DFT results

crystal	symmetry	theory	real part of the relative permittivity at 633 nm	imaginary dielectric function ε2(633 nm)
monoclinic Ho2Sb5	P2_1/m	r²SCAN+rVV10	5.7	25
hexagonal MgZn3	P6_3/mmc	r2SCAN	-37	28
monoclinic Sr3Ga4Al2	C2/m	r2SCAN	6.9	26
tetragonal Mn2Pd3	I4/mmm	r2SCAN	2.5	31
monoclinic Mg8Ag2Sn	C2/m	r2SCAN	-24	18
rhombohedral HfNbCN	R3m	r2SCAN	-11	13
monoclinic La3Cu4Au2	C2/m	r2SCAN	-11	6.6
orthorhombic AgBi3O6	Cmc2_1	r2SCAN	5.2	3.7